First-principles data

r²SCAN+U predicts that Mg₂Zn₃Ti₅O₁₅ (R3̄, No. 148) has a G-modulus of 76 GPa and a Young's modulus of 202 GPa.
r²SCAN+D4 predicts that LiCuS (R3̄m, No. 166) has a G-modulus of 37 GPa and a Young's modulus of 93 GPa.
r²SCAN predicts that CuCd₂GaS₄ (Cm, No. 8) has a G-modulus of 23 GPa and a Young's modulus of 61 GPa.
r²SCAN gives Y₂AlTeSeBr₅ (C2, No. 5) a G-modulus of 5 GPa and a Young's modulus of 13 GPa.
r²SCAN predicts that Mn3FeCo4 (P4/mmm) has a G-modulus of 117 GPa and a Young's modulus of 295 GPa.
r²SCAN+rVV10 gives Cs₈AuTl₆In₅ (C2/c, No. 15) a G-modulus of 8 GPa and a Young's modulus of 19 GPa.
r²SCAN predicts that SrFe₃NiP₁₂ (R3̄, No. 148) has a G-modulus of 135 GPa and a Young's modulus of 313 GPa.
r²SCAN+rVV10 predicts that Au₂S (Pn3̄m, No. 224) has a G-modulus of 3 GPa and a Young's modulus of 9 GPa.
r²SCAN predicts that Li₄ZnGa₂ (R3̄m, No. 166) has a G-modulus of 36.6 GPa and a Young's modulus of 85.6 GPa.
r²SCAN predicts that LiAgSb (F4̄3m, No. 216) has a G-modulus of 14 GPa and a Young's modulus of 40 GPa.
r²SCAN+rVV10 gives AlTa₂O₆ (P4₂/mnm, No. 136) a G-modulus of 130 GPa and a Young's modulus of 336 GPa.
r²SCAN+rVV10 gives Pb₄MgS₅ (R3̄m, No. 166) a G-modulus of 32 GPa and a Young's modulus of 82 GPa.
r²SCAN predicts that Rb₃Ba₂Cu₂ (P6̄m2, No. 187) has a G-modulus of 2 GPa and a Young's modulus of 6 GPa.
r²SCAN predicts that Cu2SiTe2Se (Cmc21) has a G-modulus of 29 GPa and a Young's modulus of 74 GPa.
r²SCAN gives Co₂NiPt (P4₂/mmc, No. 131) a G-modulus of 108 GPa and a Young's modulus of 278 GPa.
PBEsol gives ScTi₆B₄N₅ (R3m, No. 160) a G-modulus of 216 GPa and a Young's modulus of 514 GPa.
r²SCAN predicts that PtAuInBi (P3m1) has a G-modulus of 25 GPa and a Young's modulus of 69 GPa.
r²SCAN+rVV10 predicts that LuZnPO (R3̄m, No. 166) has a G-modulus of 65 GPa and a Young's modulus of 164 GPa.
r²SCAN predicts that Ti3N (R-3c) has a G-modulus of 88 GPa and a Young's modulus of 224 GPa.
r²SCAN gives Sr₃Pd₂Cu (P3̄m1, No. 164) a G-modulus of 19 GPa and a Young's modulus of 51 GPa.
r²SCAN predicts that ZnIn₆Pb₄ (I4/mmm, No. 139) has a G-modulus of 10 GPa and a Young's modulus of 29 GPa.
r²SCAN+rVV10 predicts that Zn₁₂GaAl₃Sb₈Te₁₀ (P1, No. 1) has a G-modulus of 25 GPa and a Young's modulus of 64 GPa.
r²SCAN predicts that Ta₂W₃Sb₂ (I4/mmm, No. 139) has a G-modulus of 39 GPa and a Young's modulus of 103 GPa.
r²SCAN predicts that K₂BaO (P4/nmm, No. 129) has a G-modulus of 5 GPa and a Young's modulus of 13 GPa.